Simulation summary

NaCl-type chromium monocarbide (biaxially strained by +1.6% in the (110) plane) was studied in SOGGA, where its magnetization M equals 0.38 Bohr magnetons per atom.

Within rVV10, WV3S6Te2 (space group P3m1, trigonal) is found to have a magnetization M of 0.21 Bohr magnetons per atom.